DFT results

DFT-HSE06 predicts that a Mo-for-Mn substitution (Mo_{Mn}) (site 1 of 2) in Mn3Rh2Se8 [#12] (sublattice concentration 1/6) (remark: not the ground state) has a total magnetization of the cell of 21 μB and a largest atomic spin magnetic moment of 4.566 μB.
DFT-HSE06 gives YAl [#221] (remark: doubtful: it includes the strain energy of another functional's geometry) a heat of formation of -0.50 eV atom⁻¹.
DFT-r2SCAN predicts that TaMo2CN2 (11-20) [#187] (8.7 Å thick film) has a work function of 4.49 eV.
EAM (force field) gives CoNiCuAl2 [#156] an elastic stiffness c44 of 21.36 GPa, an isotropic Poisson ratio (VRH) of 0.405, a polycrystalline longitudinal sound velocity of 5.014 km s⁻¹, a transverse sound velocity vt of the polycrystalline aggregate of 2.002 km s⁻¹ and a ΘD (elastic) of 274.4 K.
PET-OMat-S (machine-learned potential) predicts that Zr4Ti4Cu3Ag [#107] has a highest zone-center phonon frequency of the computed cell of 271.5 1/cm.
BEEF-vdW predicts that Mg2Rh2Zn (101) [#127] (13.2 Å thick film) (remark: doubtful) has a DOS within ~0.2 eV of EF of 0.508 states/eV per atom.
DFT-PBEsol gives a S-for-Se substitution (S_{Se}) (next to 1 Cd, 2 Hg and 1 Zn) in Cd2HgZn3Se6 [#8] (sublattice concentration 1/18) a substitution energy E_sub of -0.13 eV.
DFT-PBEsol gives the neutral Ge self-interstitial (Ge_{i}) in Sr2AgGe2 [#12] (30-atom supercell, referenced to the pure elements) a defect formation energy of 1.18 eV.
HSE06+D3(BJ) gives NbMoSe4 [#51] a volume of 19.5 A^3/atom.
DFT (LDA) gives the (001) surface of wolframite-type FeVO4 [P2/c] (9.5 Å film) (remark: not the ground state) a largest atomic spin magnetic moment of 3.625 μB.
PBEsol+DMFT predicts that Pt6NbAl8 [#8] (short dopant–dopant distance) has a largest local d moment surviving at long times in the paramagnet of 0.351 μB and a maximum instantaneous local moment of a d shell of 1.731 μB.
GLLB-SC predicts that Ca6SeTe2S3 [#5] has a directionally averaged hole effective mass (harmonic mean) of 0.489 m_0.
DFT-PBEsol gives the (10-10) surface of Ca4Zn3Sn [R-3m] (6.0 Å film) a work function of 2.97 eV.
MACE-MPA-0 (machine-learned potential) predicts that Au6Cu7 (10-11) [#166] (8.4 Å thick film) has a surface energy σ of 0.96 J/m2.
r2SCAN+SOC gives a neutral Hf-on-Cu antisite in HfCu4Al [F-43m] (48-atom cell) a DOS within ~0.4 eV of EF of 0.439 states/eV per atom.
PBEsol+DMFT predicts that Cu3Nb2O8 [P-1] (remark: not the ground state; doubtful: the run may have ended in a false, metastable or unconverged electronic or spin state) has a largest local d moment surviving at long times in the paramagnet of 0.926 μB.